First-principles data

formula  symmetry  case  theory  remark  result
Ge4SSeTe2  Pm  -  r2SCAN+rVV10  -  calculated energy band gap 0.84 eV
Ti2MoRu9  P-3m1, trigonal  -  PET-MAD-S 1.6 (machine-learned potential)  -  C44 58.13 GPa; Poisson's ratio (Voigt–Reuss–Hill average) 0.363; polycrystalline P-wave velocity 5.518 km s⁻¹; transverse elastic wave velocity in the polycrystal 2.561 km s⁻¹; elastic Debye temperature θ_D 356.0 K
Ti7TaC4  R3m, rhombohedral  -  r2SCAN+SOC  -  N(E) within ~0.4 eV of E_F 0.538 states/eV per atom
LaCu2Ag3  P6/mmm  -  OFR2  -  formation energy from the elements -0.11 eV per atom
Sc5Al2N7  R-3m, rhombohedral  biaxially strained by +1% in the (0001) plane  DFT-PBEsol  -  atomic volume 10.5 Å³ per atom
MgZnS2  Pna21  +0.5% biaxial strain in the (001) plane  DFT-r2SCAN  without LO-TO splitting  highest-frequency Γ mode without LO–TO splitting 360 cm^-1
Ti2N  R-3m  -  DFT (LDA)  -  N(E) within ~0.2 eV of E_F 0.769 states/eV per atom; Fermi-surface average of v_F 3.175 10⁵ m/s
LiICl2  P63/mmc, hexagonal  -  PET-OMat-S (machine-learned potential)  -  formation energy from the elements -1.12 eV per atom